{"compound": "InGaScAlO6", "space_group": "Cm", "method": "DFT (LDA)", "remark": "doubtful: it includes the strain energy of another functional's geometry", "excess enthalpy over a mechanical mixture of Cm InGaAl₂O₆ and Cm InGaSc₂O₆ [meV/atom]": -40.25}